At the PBEsol ΔSCF on HSE06 geometries level, an added N atom (bonded to 1 Si at 1.68 Å, 1 Zn at 1.91 Å and 1 In at 2.03 Å; 0.6 Å into the amorphous InGaZnO4 from the interface) at an O vacancy with 2 N in place of 2 O beside it (charge 0; 1.3 Å into the amorphous InGaZnO4 from the interface) in a stack of model 2 of the amorphous SiO₂/amorphous InGaZnO₄ heterostructure (remark: atoms' shifts narrowly missed their lab check; one small model of the interface; includes a wider rearrangement of the stack; atoms move off their sites) shows a N 1s BE vs. amorphous InGaZnO₄ VBM (calibrated to one measured line) of 395.07 eV.
According to r2SCAN, the metal atom (of those within 4 Å) whose 1s level changes most at interstitial H (charge +1) in amorphous In-Ga-Zn-O (In:Ga:Zn = 2:1:3) (remark: such values missed their lab check, which had only other elements; a learned potential made the glass; some sites include a lasting rearrangement of the glass) has a site-averaged magnitude of C_Q for ¹¹⁵In (12 sites with In in that position) of 204 MHz, a minimum magnitude of the ¹¹⁵In quadrupolar coupling constant C_Q over 12 In sites of 33 MHz, a ¹¹⁵In quadrupole coupling e²qQ/h (C_Q), largest magnitude among 12 sites occupied by In of 290 MHz, a site-to-site variation in the absolute ¹¹⁵In quadrupole coupling constant C_Q (1σ, 12 indium sites) of 76 MHz, a site-averaged magnitude of C_Q for ¹¹⁵In coordinated to 5 O (6 sites) of 218 MHz and a site-averaged magnitude of C_Q for ¹¹⁵In coordinated to 6 O (5 sites) of 196 MHz.
According to r2SCAN, magnesium substituting for silicon next to a carbon interstitial (Mg_Si–Cᵢ) in 4H-silicon carbide (4H polytype, charge +1, Cs symmetry, local vibrational mode: the highest of 8, shared by the defect's Mg and C) has a wave number within the harmonic approximation of 1051 1/cm, a harmonic wavenumber ν̃ with the defect's carbon-12 atom replaced by carbon-13 of 1034 1/cm, a harmonic frequency with ²⁶Mg replacing ²⁴Mg at the defect's Mg site of 1047 1/cm and a harmonic frequency with one ¹²C atom 1.52 Å from the defect's C replaced by ¹³C of 1042 1/cm.
According to r2SCAN, C_i near the interface of nitrided SiO₂ with polar-face 4H-SiC (5.6 Å into the amorphous SiO2 from interface 2, the C face, (000-1), of 4H-SiC against nitrided SiO2, bonded to 2 O + 1 Si at charge +2, bonded to 1 O + 2 Si at charge -2, Fermi level at the VBM of 4H-SiC, against graphite) (remark: one site in one model; not converged with the cell's size; not checked against measurements) has an E_f (q = +2) of 3.35 eV.
According to r²SCAN with HSE06 band edges, tellurium substituting for phosphorus (Te_P) in ordered In₀.₅Al₀.₅P in P4̄m2, no. 115 (chemical potentials referenced to the elemental phases) (remark: not converged with the cell's size; not checked against measurements) has a defect formation enthalpy with the Fermi energy at midgap of 0.54 eV and a stable charge state q at midgap E_F of 1 e.
According to PBEsol on rescaled r²SCAN geometries, a pair of substitutional ruthenium (replacing molybdenum) and interstitial carbon atoms in molybdenum (Mo) in Im3̄m, no. 229 (108-atom host supercell) (remark: not checked against measurements; only an order of magnitude, with no vibrational entropy) has a log10 of the equilibrium association constant K = [XY]/([X][Y]) in dilute solution at 100 °C (pair and free-solute concentrations per host atom) of 6.7 and a log10 of the equilibrium association constant K = [XY]/([X][Y]) in dilute solution at 400 °C (pair and free-solute concentrations per host atom) of 3.9.
According to r²SCAN on r²SCAN+rVV10 geometries, a surface O atom (bonded to 3 Hf, and to Zr of the adsorbate; 0.6 Å below the adsorbate-free surface's top heavy atom) beside the adsorbed product of the step ZrCp(NMe2)3 → Zr(C5H5)(NMe2)2* + NMe2* on clean monoclinic HfO₂(1̄11) slab (coverage = 0.76/nm2) (remark: the product may have lower forms) has a Bader charge on O in the ground state of -1.35 e and an atoms-in-molecules (AIM) charge on O with the core vacancy present and its charge counted of -0.83 e.
According to harmonic transition-state theory on r²SCAN+rVV10//rev-vdW-DF2, the reaction HfCp2(NH)Cl2* → HfCp2(NH)Cl* + Cl* on Hf/N-terminated HfN(100) (remark: the same calculation in rev-vdW-DF2 missed its lab check on barriers; the saddle has no imaginary mode on a rigid slab) has a decadic logarithm of the forward rate coefficient in s⁻¹ at 200 °C of 11.8, a decadic logarithm of the forward rate coefficient in s⁻¹ at 300 °C of 11.8, a decadic logarithm of the forward rate coefficient in s⁻¹ at 400 °C of 11.8 and a log10 k_b (s⁻¹ per site, unit coverages) at 300 °C of 3.9.
At the ωB97M-V/C-PCM//B3LYP-D4 level, the aqueous oxidation of the Ge-H bond of GeH₂(SiH₃)-H (a SiGe cluster model) by H₂O₂ with HCl (3 extra waters included explicitly, relative to the preassociated etchant at 1 M, single-step oxidation path) (remark: this method missed its lab check) shows a Gibbs free energy of the reactant complex relative to the separated reactants at 25 °C of 39.0 kJ/mol and a free energy of the product complex with respect to the isolated reactants at 25 °C of -343.2 kJ/mol.
According to r²SCAN ΔSCF on r²SCAN+rVV10 geometries, a C atom (bonded to 3 C and Ru) of intact adsorbed Ru(EtCp)2 on bare Pd(111) (coverage 0.95 per nm²) (remark: its lab check passed, but had no case like this; partly dissociated, with a bond stretched by over 18%) has a BE(C 1s) relative to the Fermi edge with single-line experimental calibration of 284.63 eV.
According to r2SCAN, zinc telluride (ZnTe) in F4̄3m, no. 216 (pure shear stress on the (111) plane in the [112̄] direction) has a lowest phonon frequency on a small supercell's q-grid at shear strain γ = 52.5% (zone-center acoustic modes omitted, negative for an unstable mode) of 0.85 THz.
According to B3LYP-D4/C-PCM, the second intermediate in the aqueous cleavage of the Ga-O bond of Ga(OH)2(H2O)-OSi(OH)3 (a cluster model of a silicate of Ga) by HF with H3O⁺ (3 further explicit waters, etchant at 1 mol/L, its parts already together, a path on which the metal first binds the new group; at this point: with the bond whole and a new group other than water on the metal) has a bond angle between the newly attached and departing groups of 90 degrees.
At the r²SCAN on HSE06 geometries level, iron substituting for yttrium (Fe_Y) in cubic yttria (charge -2, spin 3/2, on the Y site with 6 O at a mean 2.28 Å, about C1 symmetry, nucleus: O with 4 Y at 2.23 to 2.29 Å, 3.57 Å from the atom with the most spin) shows an oxygen-17 quadrupole coupling constant (QCC) of -0.84 MHz and a net spin within the atom's Voronoi cell of -0.022 electrons.
At the r2SCAN level, a Ga atom (bonded to 5 O; 3.12 Å from the defect) at an O vacancy with one H 3.5 Å away (charge -1; as H on metal; the missing O was bonded to 2 In and 1 Zn; the metals nearest to the vacant site are In at 1.6 Å, Zn at 1.7 Å, Zn at 1.8 Å, In at 3.6 Å and Zn at 4.0 Å) in amorphous In-Ga-Zn-O (In:Ga:Zn = 2:1:2) (remark: such values missed their lab check; a learned potential made the glass; metals trap two of the electrons, and in HSE06 such forms are almost never as stable as charge +1) shows a ⁷¹Ga QCC (C_Q) of 24.9 MHz and a quadrupolar asymmetry parameter η_Q of 0.80.
According to HSE06 on r²SCAN geometries, an H atom (neighbours In at 1.75 Å (which has 4 O), In at 1.88 Å (4 O); nearest O at 2.48 and 2.73 Å; H at 2.13 Å) at an O vacancy holding two H (charge 0; as two H on metals; the missing O was bonded to 3 In and 1 Ga; nearest metals In at 2.1 Å, Ga at 2.2 Å, In at 2.4 Å, In at 2.4 Å and Ga at 3.7 Å) in amorphous In-Ga-Zn oxide (In:Ga:Zn = 3:2:1) (remark: such values missed their lab check, which had only other elements; a learned potential made the glass) has a ²H quadrupole coupling C_Q (eQV_zz/h) of 0.086 MHz and a quadrupolar asymmetry parameter η_Q of 0.13.
At the CCSD(T)//ωB97X-D3(BJ) level, the gas-phase dissociation BCl3(PMe3) → BCl2(PMe3) + Cl (remark: not checked against measurements) shows a bond dissociation energy D_0 of 4.67 eV.
At the r2SCAN level, a Ga atom (bonded to 4 O; 3.54 Å from the defect) at an O vacancy (charge +2; the missing O was bonded to 4 Zn; nearest metals Zn at 2.0 Å, Zn at 2.2 Å, Zn at 2.6 Å, Zn at 2.9 Å and Zn at 3.3 Å) in amorphous Ga-Zn oxide (Ga:Zn = 1:5) (remark: not checked against measurements; a learned potential made the glass; without the cell's charged background, about 0.2 eV higher per unit of positive charge; with the core hole its sign may differ) shows a Ga 1s XPS binding energy shift (initial-state approximation) referenced to the mean of all Ga sites in the defect-free film of 0.36 eV and a change in the atom's initial-state Ga 1s binding energy on introducing the defect of 0.25 eV.
At the r²SCAN molecular dynamics level, one impact of a neutral 50 eV Ar atom on partially F-substituted H–Si(111), one H per top Si atom before 5.2 H→F exchanges per nm² (normal incidence, aimed 0.1 Å from the highest Si atom, on a line passing 0.10 Å from an H 1.5 Å above the top and 0.10 Å from an Si at the top, slab at 0 K, depths below the host's highest atom, negative above it) (remark: one trajectory, not a mean) shows a total kinetic energy of the slab atoms after 386 fs of 2.57 eV.
According to PBEsol on HSE06 geometries, Mn on Hf's site in HfSiO4 in I41/amd (charge +1, spin 2, about Cs symmetry, nucleus: Si with 4 O at 1.59 to 1.64 Å, 2.64 Å from the atom with the most spin) (remark: the ground state is unsure; the isotropic part lacks core polarization) has a ²⁹Si Fermi contact term of -3.36 MHz and a ²⁹Si anisotropic HFCC A_aniso (A∥ = A_iso + 2A_aniso) of -0.76 MHz.
According to rev-vdW-DF2, the band of the symmetric C-H stretch of CH3 bonded to C (one mode per cell) at the reacting site after the step O-MoCl4* + AlEt3 → O-MoEtCl3* + AlEt2Cl (earlier: MoCl5 binds at O-H and loses Cl as HCl) on α-cristobalite SiO₂(101) with a single-silanol density of 4.9 nm⁻² (simulation cell of 1.6 nm²) (remark: the product may have lower forms) has an avg. bond length (stretching bonds) of 1.103 angstrom.
At the DD-RSH-CAM level, cobalt substituting for aluminum (Co_Al) in ordered In₀.₂₅Al₀.₇₅As in P4̄3m, no. 215 (ordered alloy) (remark: may be too deep; this method missed its lab check on levels) shows an emission linewidth at room temperature for electron capture by the 0 charge state of 0.20 eV.
At the LC-ωPBE-D3(BJ)/SMD//B3LYP-D4 level, H₃PO₄-mediated Si–O bond scission in the SiO₂ model cluster Si(OH)₂F-OSiH₃ in water (associative attack at 1 molar etchant, with 4 more water molecules included explicitly) (remark: this method missed its lab check) shows a Gibbs free energy of the reactant complex relative to the separated reactants at 25 °C of 15.1 kJ/mol, an activation free energy from the separated reactants to the first transition state (Si–O bond formation) at 25 °C of 35.2 kJ/mol, a G_rel of the intermediate (adduct, 25 °C, separated reactants as reference) of 19.5 kJ/mol, a Gibbs energy of the Si–O cleavage/H-transfer transition state TS2 at 25 °C relative to the reactants at infinite separation of 61.5 kJ/mol and a free energy of the product complex with respect to the isolated reactants at 25 °C of 34.8 kJ/mol.
At the r2SCAN level, a free-standing (110) slab, 1.01 nm thick, of triniobium aluminide (Nb₃Al) in Pm3̄n, no. 223 (11 atomic planes, both surfaces ending in Nb 0.92 Å above the adjacent Al plane as cut, current in the [001] direction at 300 K, from atomic-sphere projections) (remark: magnetic here, unlike the bulk, perhaps spuriously; functionals differ widely on its moments; another spin state competes) shows a proportion of the total ballistic conductance G_bal in atomic plane 1 from the top (a plane of niobium) of 14.6 %, a proportion of the total ballistic conductance G_bal in atomic plane 2 from the top (a plane of aluminum) of 0.8 %, a proportion of the total ballistic conductance G_bal in atomic plane 3 from the top (a plane of niobium) of 11.8 %, a proportion of the total ballistic conductance G_bal in atomic plane 4 from the top (a plane of niobium) of 10.1 %, a proportion of the total ballistic conductance G_bal in atomic plane 5 from the top (a plane of niobium) of 12.4 % and a proportion of the total ballistic conductance G_bal in atomic plane 6 from the top (a plane of aluminum) of 0.5 %.
At the transition-state theory on HSE06-D3(BJ)//r²SCAN+rVV10 level, the reaction BCl2* + H* → BCl* + HCl(g) (elimination from an adsorbed fragment; the group's Cl leaves with the other site's H, and its B atom bonds to that site) at the two atoms of one dimer (Ge-BCl2 and Ge-H) on otherwise H-covered Ge(001)-2×1 (2.56 nm² cell) (remark: not checked against measurements) shows a log₁₀ of the first-order rate constant for barrier crossing at 300 °C, in s⁻¹ of -8.2, a log₁₀ of the first-order rate constant for barrier crossing at 400 °C, in s⁻¹ of -5.0 and a log₁₀ of the first-order rate constant for barrier crossing at 500 °C, in s⁻¹ of -2.6.